DFT results

Compound; Case; Functional; Remark; Potential energy U, with U = 0 for the slab at rest and the projectile infinitely far away [eV]
bare Si(100), with buckled dimers (p(2×2)); one impact of a neutral 50 eV Xe atom, incident along the normal, aimed at a point 0.1 Å from the highest Si atom, on a line that passes 0.10 Å from Si at the top and 1.82 Å from Si 1.4 Å below the top, slab at 0 K, at the moment of the greatest force on the projectile; r²SCAN+rVV10 on r²SCAN geometries; "not checked against measurements; one trajectory, not a mean"; 8.27
monoclinic HfO₂(1̄11) after chlorination, with terminal and bridging Cl densities of 2.3 and 6.9 per nm²; one impact of a neutral 15 eV Ar atom, incident along the normal, aimed at a point 0.1 Å from the highest Hf atom, on a line that passes 0.10 Å from Hf at the top and 1.27 Å from O 1.5 Å below the top, slab at 0 K, at the moment of the greatest force on the projectile; RPBE on r²SCAN geometries; "not checked against measurements; one trajectory, not a mean"; 11.25
low-quartz SiO₂(0001) with 9.7 geminal silanol groups per square nanometre; one impact of a neutral 25 eV Ar atom, incident along the normal, aimed at a point 0.1 Å from the highest Si atom, on a line that passes 1.36 Å from O at the top and 1.42 Å from O 0.2 Å below the top, slab at 0 K, at the moment of the greatest force on the projectile; r²SCAN+rVV10 on r²SCAN geometries; "not checked against measurements; one trajectory, not a mean"; 10.72
bare MgO(100) slab; one impact of a neutral 50 eV Ar atom, incident along the normal, on a line that passes 0.62 Å from O at the top and 1.48 Å from Mg at the top, slab at 0 K, at the moment of the greatest force on the projectile; PBEsol on r²SCAN geometries; "not checked against measurements; one trajectory, not a mean"; 15.70